Simulation summary

Sr<sub>3</sub>Au<sub>2</sub>P<sub>4</sub> (space group C2/m) | r²SCAN | mean Sr Bader volume: 18.5 Å³ | mean Au Bader volume: 26.4 Å³ | mean P Bader volume: 23.8 Å³